Calculated properties

| formula | space group | functional | result |
|---|---|---|---|
| Ta2Au | C2/m | DFT-r2SCAN | bulk modulus B0 196 GPa |
| Ga4Al4TeSe7 | P3m1 | DFT (LDA) | hole effective mass mh* harmonically averaged over directions 0.267 m_e |